1. rhombohedral BSiPN₄ [R3, rhombohedral], +1.5% isotropic strain within the (101̄0) plane: PET-MAD-S 1.6+D3(BJ) (machine-learned potential) strain energy 7.549 meV atom⁻¹, average in-plane stress (tensile positive) 6.712 GPa